Simulation summary

With r2SCAN meta-GGA, we obtain for hexagonal CeBaN2 (No. 194) a vibrational Helmholtz energy A_vib at 50 K of 38 meV/atom, a vibrational Helmholtz energy A_vib at 100 K of 34 meV/atom, a vibrational Helmholtz energy A_vib at 200 K of 17 meV/atom, a vibrational Helmholtz energy A_vib at 298 K of -10 meV/atom, a vibrational Helmholtz energy A_vib at 600 K of -135 meV/atom and a vibrational Helmholtz energy A_vib at 1000 K of -359 meV/atom. With r2SCAN meta-GGA, we obtain for orthorhombic YLu7O12 (No. 24) (for T = 600 K) a 50% quantile of the κ_L-weighted phonon frequency distribution of 47 cm^-1 and a 90% quantile of the κ_L-weighted phonon frequency distribution of 96 cm^-1. Calculations on monoclinic La4Te3S4 (No. 12) with r2SCAN + SOC yield an intrinsic Seebeck coefficient at 900 K with DOS scattering of -1049 μV K⁻¹. With r2SCAN meta-GGA, we obtain for wurtzite GaP (P63mc) an average linear thermal expansion coefficient at 1000 K of 6.4 10⁻⁶/K and an average linear thermal expansion coefficient at 1300 K of 6.4 10⁻⁶/K. Calculations on wurtzite-stannite HgCu2GeS4 with r2SCAN + SOC (remark: The undoped crystal's own electrons and holes change the coefficient by 10 μV/K or more up to 10¹⁹ per cm³ at 600 K and up to 10²⁰ at 900 K, and the second set's often at heavier doping and lower temperature too. Those values, of which some even have their sign reversed, hang on the gap, and on giving electrons and holes the same relaxation time. r2SCAN usually makes a gap too narrow. HSE06 gives these bands a gap of 1.18 eV) yield an intrinsic S at 300 K of -485 μV K⁻¹, an intrinsic S at 600 K of -244 μV K⁻¹ and an intrinsic S at 900 K of -168 μV K⁻¹. Calculations on rhombohedral NdAl3B4O12 with r2SCAN meta-GGA yield a √⟨u²⟩ per Cartesian component for Nd at 0 K of 0.033 angstrom, a √⟨u²⟩ per Cartesian component for Al at 0 K of 0.043 angstrom, a √⟨u²⟩ per Cartesian component for B at 0 K of 0.049 angstrom and a √⟨u²⟩ per Cartesian component for O at 0 K of 0.052 angstrom. Calculations on hexagonal KPb2C2O6F (No. 194) with HSE06 hybrid DFT yield an ε_inf of 3.44, a refractive index of 1.86, an optical anisotropy Δn of 0.251, a reflectance in the transparent region below the gap of 0.090 and an electronic part of the polarisability (α_el) of 17.7 Å³ per formula unit. With r2SCAN+rVV10, we obtain for monoclinic CrMn2Se6 (No. 12) (for T = 600 K) a 50% quantile of the κ_L-weighted phonon frequency distribution of 55 cm^-1 and a 90% quantile of the κ_L-weighted phonon frequency distribution of 101 cm^-1. With HSE06 hybrid DFT, we obtain for tetragonal CuBaSeF (No. 129) an ε_inf of 5.03, a refractive index of 2.24, an optical anisotropy Δn of 0.334, a reflectance in the transparent region below the gap of 0.147 and an electronic part of the polarisability (α_el) of 11.2 Å³ per formula unit. With r2SCAN + SOC, we obtain for valence-band holes in orthorhombic ZnSbF7 (No. 74) an absolute Seebeck coefficient S(T = 300 K) at doping level N = 1e+18 cm⁻³ of 618 μV K⁻¹, an absolute Seebeck coefficient S(T = 300 K) at doping level N = 1e+19 cm⁻³ of 420 μV K⁻¹, an absolute Seebeck coefficient S(T = 300 K) at doping level N = 1e+20 cm⁻³ of 231 μV K⁻¹ and an absolute Seebeck coefficient S(T = 300 K) at doping level N = 1e+21 cm⁻³ of 83 μV K⁻¹. Calculations on monoclinic CrGaS3 (No. 15) with r2SCAN meta-GGA yield a √⟨u_a²⟩ of Ga at 298 K of 0.088 angstrom, an rms displacement of Ga along the b axis at 298 K of 0.083 angstrom, a root mean square atomic displacement (Ga, ∥ c, 298 K) of 0.082 angstrom, a √⟨u_a²⟩ of Cr at 298 K of 0.076 angstrom, an rms displacement of Cr along the b axis at 298 K of 0.072 angstrom and a root mean square atomic displacement (Cr, ∥ c, 298 K) of 0.071 angstrom. With r2SCAN + SOC, we obtain for valence-band holes in tetragonal Ca2Sr2P2O (No. 139) an absolute Seebeck coefficient S(T = 600 K) at doping level N = 1e+18 cm⁻³ of 667 μV K⁻¹, an absolute Seebeck coefficient S(T = 600 K) at doping level N = 1e+19 cm⁻³ of 469 μV K⁻¹, an absolute Seebeck coefficient S(T = 600 K) at doping level N = 1e+20 cm⁻³ of 275 μV K⁻¹ and an absolute Seebeck coefficient S(T = 600 K) at doping level N = 1e+21 cm⁻³ of 100 μV K⁻¹. With r2SCAN+rVV10, we obtain for rhombohedral Tl3AsS3 (No. 160) a calculated VBM–CBM gap of 1.15 eV. Calculations on triclinic AgRu2P4O14 (No. 2) with r2SCAN meta-GGA yield an average phonon frequency of the Ag atoms of 65 cm^-1, an average phonon frequency of the Ru atoms of 259 cm^-1, an average phonon frequency of the P atoms of 620 cm^-1 and an average phonon frequency of the O atoms of 519 cm^-1. With HSE06 hybrid DFT, we obtain for BOS (P1) an ε_inf of 3.81, a refractive index of 1.95, an optical anisotropy Δn of 0.751, a reflectance in the transparent region below the gap of 0.104 and an electronic part of the polarisability (α_el) of 5.09 Å³ per formula unit. With r2SCAN+U, we obtain for SrV3O7 (Pnma) (remark: without LO-TO splitting) an ω_max(Γ) of 1059 cm^-1.